Calculated properties

| formula | symmetry | system | functional | remark | result |
|---|---|---|---|---|---|
| Sr4PoS3 | Pm-3m | - | GGA-PBEsol | - | polycrystalline longitudinal sound velocity 4.271 km s⁻¹; transverse elastic wave velocity in the polycrystal 2.513 km s⁻¹; ΘD (elastic) 267.2 K |
| ScPd9Ag2 | P4/mmm | - | HSEsol | - | DOS near EF (about ±0.4 eV) 0.615 states/eV per atom |
| Cs2BeO2 | C2/m | (010)-oriented surface, 5.9 Å thin film | r²SCAN | - | calculated electronic band gap 2.23 eV |
| Ga4P3Sb | P1 | Te replacing Sb (TeSb), on 1 of 4 sublattice sites | HSE | - | calculated largest energy gap near the Fermi level 1.165 eV; calculated electronic gap between occupied and empty levels 0.000 eV |
| Pb7S3Se3Te | Cm | Na substituting for Pb (site 2 of 7), 1 in 21 | LDA | doubtful: it includes the strain energy of another functional's geometry | energy of substitution -0.85 eV |
| LiCd2AlSe4 | I-4 | neutral Al vacancy, 40-atom cell | GGA-PBEsol | - | total magnetic moment per cell 1 μB; max. atomic spin moment ms 0.182 μB |
| VPtB | Cmcm | (001)-oriented surface, 4.4 Å thin film | r²SCAN | - | electron work function 4.92 eV |
| Ca2Pt3InGa4 | C222 | Ge replacing Ga (GeGa) (site 1 of 3), on 1 of 12 sublattice sites | r²SCAN+SOC | - | DOS near EF (about ±0.4 eV) 0.428 states/eV per atom |